Calculated properties

## rhombohedral barium neodymium manganese oxide (Ba<sub>4</sub>NdMn<sub>3</sub>O<sub>12</sub>) (R-3m)
r²SCAN results
Curie temperature without 4f moments: 61 K

## hexagonal terbium manganese carbide (Tb<sub>3</sub>Mn<sub>2</sub>C<sub>6</sub>) (P6<sub>3</sub>/m)
r²SCAN results
Curie temperature without 4f moments: 765 K
mean field temperature without 4f moments: 1150 K
Curie Weiss temperature without 4f moments: 1120 K
magnon bandwidth: 543 meV

## monoclinic MoHoSr2O6 (P21/c, no. 14)
r2SCAN+U results
Curie temperature without 4f moments: 15 K
mean field temperature without 4f moments: 22 K
Curie Weiss temperature without 4f moments: 22 K
magnon bandwidth: 29 meV
spin wave stiffness: 40 meV Å²
exchange stiffness: 0.11 pJ/m